Calculated properties

r2SCAN run on tetragonal Ca16Al24Cr3NbO64 (I-4) finished: total magnetic moment per atom = 0.01 μB/atom
r2SCAN+rVV10 run on tetragonal Sr2As (I4/mmm) finished: total magnetic moment per atom = 0.00 μB/atom
r2SCAN+D4 run on tetragonal Nb3S2 (I4/mmm) finished: total magnetic moment per atom = 0.00 μB/atom
r2SCAN run on tetragonal barium gadolinium niobate (I4/m) (remark: the magnetic order is undecided) finished: total magnetic moment per atom = 0.70 μB/atom
r2SCAN+rVV10 run on GeSiS4 (P21/c) finished: total magnetic moment per atom = 0.00 μB/atom
r2SCAN+rVV10 run on orthorhombic GeNb3Te6 (Pnma) (remark: the magnetic order is undecided) finished: total magnetic moment per atom = 0.00 μB/atom
PBEsol run on U5O4S5 (I4/mmm) finished: total magnetic moment per atom = 0.79 μB/atom
r2SCAN run on post-perovskite magnesium metagermanate finished: total magnetic moment per atom = 0.00 μB/atom
r2SCAN run on Sc3Pt5 (P-62m) finished: total magnetic moment per atom = 0.00 μB/atom
r2SCAN run on Ag7CuCr8Hf8S32 (Fmm2) finished: total magnetic moment per atom = 0.00 μB/atom
r2SCAN run on orthorhombic Rb3Au7 (Cmmm) finished: total magnetic moment per atom = 0.00 μB/atom
r2SCAN run on tetragonal Mn3Al2Ge (P4/mmm) finished: total magnetic moment per atom = 0.00 μB/atom
r2SCAN+rVV10 run on tetragonal yttrium tetraboride (P4/mbm) finished: total magnetic moment per atom = 0.00 μB/atom
r2SCAN run on rhombohedral magnesium hexafluorostannate (R-3) finished: total magnetic moment per atom = 0.00 μB/atom
r2SCAN run on tetragonal WNi3 (I4/mmm) finished: total magnetic moment per atom = 0.00 μB/atom
r2SCAN run on TlCu2O2 (Pbcm) finished: total magnetic moment per atom = 0.00 μB/atom
r2SCAN+U run on orthorhombic VP2O7 (Fdd2) finished: total magnetic moment per atom = 0.00 μB/atom
revTPSS run on orthorhombic Cu5Ge2 (Cmcm) finished: total magnetic moment per atom = 0.00 μB/atom
r2SCAN+rVV10 run on orthorhombic K2SiAs2 (Ibam) finished: total magnetic moment per atom = 0.00 μB/atom
r2SCAN run on triclinic Gd4Zr3O12 (P-1) (remark: the magnetic order is undecided) finished: total magnetic moment per atom = 0.00 μB/atom
r2SCAN run on hexagonal PuNi2Ga (P63/mmc) finished: total magnetic moment per atom = 0.00 μB/atom
r2SCAN run on orthorhombic Sr3PdSb2 (Pnma) finished: total magnetic moment per atom = 0.00 μB/atom
r2SCAN+U run on Ca10AlTi8NbSi10O50 (P-1) finished: total magnetic moment per atom = 0.00 μB/atom
r2SCAN run on rhombohedral Sr5Al9 (R-3m) finished: total magnetic moment per atom = 0.00 μB/atom
r2SCAN+rVV10 run on tetragonal Ti2WGa (P4/mmm) finished: total magnetic moment per atom = 0.00 μB/atom
r2SCAN+rVV10 run on orthorhombic Y3AlC3 (Pmma) finished: total magnetic moment per atom = 0.00 μB/atom
r2SCAN+rVV10 run on YB12 (Fm-3m) finished: total magnetic moment per atom = 0.00 μB/atom
r2SCAN run on φ-AgIn2 finished: total magnetic moment per atom = 0.00 μB/atom
r2SCAN run on orthorhombic Sr3Ag3Cd2 (Cmcm) finished: total magnetic moment per atom = 0.00 μB/atom
HSE06 run on cubic Ag26HgF27 (Fm-3m) finished: total magnetic moment per atom = 0.00 μB/atom
r2SCAN run on monoclinic TiV4W (C2/m) finished: total magnetic moment per atom = 0.00 μB/atom
r2SCANh run on PbZn7(O2)8 (R-3) finished: total magnetic moment per atom = 0.00 μB/atom